* InGa3Se3S, sheet: DFT (r2SCAN) VBM depth below vacuum 6.14 eV
* rhombohedral NpO2F2 (space group No. 166), ultrathin sheet, 3 layers: HSE06+D3(BJ) VBM depth below vacuum 9.63 eV
* NaCdAs (space group Pnma), (001) surface, 12.0 Å film: hybrid DFT (HSE06) VBM depth below vacuum 3.42 eV
* rhombohedral Ti3N (space group No. 167), neutral native titanium interstitial, 32-atom cell: DFT-PBEsol DOS within ~0.4 eV of E_F 0.809 states/eV per atom